Computed values

We ran PET-OMat-S (machine-learned potential) on 3C-SiC (No. 216) ((001) in-plane biaxial strain of +1%) and found that its lowest optical phonon at the zone centre (negative if imaginary) is 762.8 cm⁻¹.
We ran SevenNet-0 (machine-learned potential) on CdGeN2 (No. 14) and found that its lowest optical phonon at the zone centre (negative if imaginary) is 61.33 cm⁻¹.
When wurtzite GaN (P63mc) is calculated with DFT-LDA, the lowest optical phonon at the zone centre (negative if imaginary) is 139.9 cm⁻¹.
When SiCl3 (No. 12) ([010], [100] shear strain component = +4.5%) is calculated with DFT-LDA, the lowest optical phonon at the zone centre (negative if imaginary) is 33.26 cm⁻¹.